Simulation summary

| Crystal | Symmetry | System | Functional | Surface energy [J/m2] |
|---|---|---|---|---|
| 3R-gallium selenide | - | (0001)-oriented surface | r2SCAN+rVV10 | 0.13 |
| monoclinic MnV5Cl12 | #12 | (10-2)-oriented surface | r2SCAN+U+rVV10 | 0.48 |
| monoclinic ZnGaTiN3 | #4 | (201)-oriented surface | r2SCAN | 1.57 |
| tetragonal Hf4O5N2 | #108 | (110)-oriented surface | r2SCAN | 1.47 |
| trigonal Mg10N | #164 | (10-15)-oriented surface | r2SCAN | 0.78 |
| hexagonal Ta2MoC3 | #194 | (10-12)-oriented surface | r2SCAN | 2.48 |
| WOBr4 | I4 | (120) surface | r2SCAN | 0.05 |
| tetragonal Sc2ZrNb2Sn2H8 | #123 | (103)-oriented surface | r2SCAN | 1.04 |
| TbThSe2 | R-3m | (10-14) surface | PBEsol | 0.66 |
| MgAl2GeN4 | Pmn21 | (110) surface | r2SCAN | 2.06 |
| cubic RaNbO3 | #221 | (310)-oriented surface | r2SCAN | 1.27 |
| cubic Sc2InS4 | #227 | (311)-oriented surface | r2SCAN | 0.47 |
| orthorhombic potassium magnesium phosphate | #33 | (010)-oriented surface | r2SCAN | 0.64 |
| cubic NaAc3GeTe3 | #221 | (310)-oriented surface | r2SCAN+rVV10 | 0.70 |
| rhombohedral Cs6ZnTl6Ge6 | #148 | (01-12)-oriented surface | PBEsol | 0.16 |
| tetragonal BaIrSi3 | #107 | (100)-oriented surface | r2SCAN | 0.94 |